Calculations on a Sr_Mo center in body-centered cubic molybdenum (Sr doping level: 6.25%) with DFT-r2SCAN yield a lattice constant a of 3.187 Å, a doped-site bond distance d_avg, averaged over the 8 nearest neighbours of 2.827 Å and a relative change in mean atomic volume of 3.387 %.
With DFT-r2SCAN, we obtain for the (001) facet of LiTlHgTe2 (lithium thallium mercury telluride) (#12) (slab thickness = 9.1 Å) an EA of 3.47 eV.